First-principles data

Calculations on H at an interstitial site in amorphous In-Ga oxide (In:Ga = 1:2 at. ratio) (mean over sites) with HSE06 (remark: a learned potential made the glass; not checked against measurements) yield an E_m,min for one proton hop to another O, q = +1 of 0.76 eV.